Simulation summary

## C1 Sc2 (#166)
MACE-MPA-0 (machine-learned potential) results
E_f: -0.50 eV atom⁻¹